First-principles data

optB88-vdW run on Cl2N2NbSb [R3m], sheared by +6.75% between the [1-100] and [0001] axes finished: E(ε) − E(0) = 3.656 meV per atom, stress in shear = 1.031 GPa
SevenNet-0 (machine-learned potential) run on NbMoCo4 [F-43m], -2.4% biaxial strain in the (001) plane finished: E(ε) − E(0) = 10.61 meV per atom, mean in-plane stress (negative in compression) = -5.803 GPa
MACE-MPA-0 (machine-learned potential) run on AlGaSb2 [Pmc2_1], sheared by +3.6% between the [100] and [010] axes finished: E(ε) − E(0) = 2.961 meV per atom, stress in shear = 0.880 GPa
EAM (force field) run on Fe2NiPt [Cmmm], (010) in-plane biaxial strain of -3% finished: E(ε) − E(0) = 8.875 meV per atom, mean in-plane stress (negative in compression) = -4.438 GPa
DFT (PBEsol) run on GeSi5 [Cm], (001) plane strained biaxially by +2.4%, remaining dimensions unchanged finished: E(ε) − E(0) = 15.69 meV per atom, mean in-plane stress (negative in compression) = 4.512 GPa
DFT (PBEsol) run on LuF3 [P-3m1], +4.5% shear strain between [1-100] and [11-20] finished: E(ε) − E(0) = 5.223 meV per atom, stress in shear = 2.680 GPa
DFT-LDA run on MoSe4W [P-6m2], -2.25% [0001] uniaxial strain, lateral dimensions fixed finished: E(ε) − E(0) = 2.357 meV per atom, uniaxial stress (tension positive) = -1.576 GPa
PBE+D3 run on BaCu2S2 [I4/mmm], +2% [100] uniaxial strain, lateral dimensions fixed finished: E(ε) − E(0) = 3.162 meV per atom, uniaxial stress (tension positive) = 2.613 GPa